First-principles data

| crystal | symmetry | functional | MLIP-relaxed volume (no DFT relaxation) [Å³ per atom] | ΔE_f with both energy and relaxation from an ML potential instead of DFT [eV/atom] | ΔE_MLIP vs. competing phases (MLIP-relaxed, not DFT-relaxed) [meV per atom] |
|---|---|---|---|---|---|
| ScNiP8 | P-31c | a learned potential, on a structure that the potential relaxed and DFT didn't | 16.13 | -0.447 | 11 |